| compound | functional | remark | result |
|---|---|---|---|
| the reaction Ir(CH2CHCH2)(CO)3* + O* → Ir(CO)3* + CH2CH(CH2)O* on Ir(111) | rev-vdW-DF2 | the saddle is only one stage's, and another may be higher; the barrier may be far too high, as the path may not begin at the reactant's lowest pose; DFT didn't follow the whole path | Ir-C distance in the transition state (breaking bond) 2.47 Å; C-O distance in the transition state (forming bond) 2.18 Å; magnitude of the transition state's imaginary frequency (rigid slab) 424 cm-1; net Bader charge on the adsorbate in the transition state -0.92 e; zero-point correction to the forward barrier -0.12 eV |
| Ir(CH3CH(CH2)CH3)(CO)3* + H* → Ir(CO)3* + CH3CH(CH3)CH3* on the Al/Ir-terminated IrAl(110) surface | rev-vdW-DF2 | - | Ir-C distance in the transition state (breaking bond) 2.36 Å; C-H distance in the transition state (forming bond) 1.64 Å; magnitude of the transition state's imaginary frequency (rigid slab) 883 cm-1; net Bader charge on the adsorbate in the transition state -1.10 e; zero-point correction to the forward barrier 0.04 eV |
| reaction of adsorbed Ir(CH2CHCH2)2 with adsorbed H to give adsorbed Ir(CH2CHCH2) and CH3CHCH2 on silicon-terminated IrSi(011) (lattice constants b < a < c) | rev-vdW-DF2 | the saddle is only one stage's, and another may be higher; DFT didn't follow the whole path | Ir-C distance in the transition state (breaking bond) 2.17 Å; C-H distance in the transition state (forming bond) 1.60 Å; magnitude of the transition state's imaginary frequency (rigid slab) 843 cm-1; net Bader charge on the adsorbate in the transition state -0.39 e; zero-point correction to the forward barrier -0.09 eV |